Calculated properties

Calculations on Ir as a dilute alloying solute in LaRh2Ge2 (space group I4/mmm) with r2SCAN meta-GGA (remark: it replaces Rh; with a chemical potential of -1.11 eV for the replaced atom) yield an E_sol relative to the pure solute element of -0.88 eV. With HSE06 hybrid DFT, we obtain for the Be-vacancy pair (Be(Al)–V(As)) in AlAs a spin magnetic moment in the +2 charge state of 0 μ_B, a spin magnetic moment in the 0 charge state of 0 μ_B and a spin magnetic moment in the -1 charge state of 1 μ_B. Calculations on the (001) Rb2CoF4 surface (space group I4/mmm) (RbF termination above CoF2, from the bulk band edges) with HSE06 hybrid DFT yield an EA of -0.24 eV. Calculations on the (100) Nb4CoSi surface (space group P4/mcc) (Si termination above Nb and, on the other side, Nb termination above Nb and Co) with r2SCAN meta-GGA yield a mean surface excess energy per unit area of 2.82 J/m^2 and a half the trace of the mean surface stress tensor (tensile positive) of 2.9 N/m. With r2SCAN meta-GGA, we obtain for the (100) Nb2Co21B6 surface (space group Fm-3m) (Co5B4 termination above 4 Co) an electron work function of 5.10 eV. With r2SCAN meta-GGA, we obtain for the (0001) surface of ScHfAu2Ga2 (space group P-6m2) (ending in half a plane of Sc over Au) a surface relaxation Δz of the outer Sc atoms (relative to the slab center, outward positive) of -0.40 Å. Calculations on a random solid solution of MgxZn1−xSe (x = 0.104) (space group P6_3mc) with r2SCAN+rVV10 yield an average volume per atom of 22.8 Å^3/atom. With r2SCAN with HSE06 band edges, we obtain for a Co-on-Nb antisite defect in CoNbO4 (space group C2/m) a N_unpaired (q = -1) of 5 and a N_unpaired (q = -2) of 4. Calculations on substitutional Nb on the Zr site in Ba6SrZr(BO3)6 (space group R-3) with r2SCAN with HSE06 band edges (remark: further charges may be stable) yield a zero-phonon line energy E_ZPL for capture of a hole by the defect with charge 0 of 3.33 eV, a lattice reorganization energy λ (h⁺ capture, initial q = 0) of 1.20 eV, an average vibrational quantum for hole capture by a center of charge 0 of 85 meV, a lower bound to the Huang-Rhys S factor for hole capture at a centre in charge state 0 of 14.1, a classical barrier for nonradiative hole capture in charge state 0 of 0.95 eV and a peak photon energy emitted if hole capture by the 0 charge state is radiative of 2.14 eV. With HSE06 hybrid DFT, we obtain for substitutional Zr on the Y site in Y2Hf2O5Se2 (space group I4/mmm) a (+/0) charge transition level above the VBM of 2.18 eV, a (+/0) charge transition level below the CBM of 0.91 eV, a (0/−) charge transition level above the VBM of 3.04 eV and a (0/−) charge transition level below the CBM of 0.06 eV. Calculations on the (10-14) calcite-type InBO3 surface (O termination above InBO) with r2SCAN meta-GGA yield a calculated surface band gap of 2.86 eV. Calculations on the neutral Sr vacancy in Sr5Bi3 (space group P6_3/mcm) (under Sr-rich growth conditions, lattice site 4d (1/3, 2/3, 0)) with r2SCAN+rVV10 yield a formation enthalpy of 1.50 eV. With r2SCAN meta-GGA, we obtain for F diffusing interstitially in ordered zincblende InGaAs2 (1- charge state) (remark: The lowest form's or the saddle's largest moves, in the smaller cell and then in HSE06, add up to over 0.8 Å, so HSE06's value is less sure; not checked against measurements) a hopping barrier within the (0 0 1) plane of 0.67 eV. Calculations on a random alloy of Ga0.25In0.75TaO4 (space group P2/c) with r2SCAN meta-GGA yield a heat of formation of -2.64 eV per atom. Calculations on a random solid solution of ZnxCd1−xTe (x = 0.9) (space group P6_3mc) with r2SCAN+rVV10 yield a heat of formation of -0.52 eV per atom. With r2SCAN+U, we obtain for the (10-10) surface of Zn4CoO5 (space group P3m1) (ending in Zn5O5 over Zn3Co2O5, from the bulk band edges) an E_vac − E_VBM of 5.82 eV.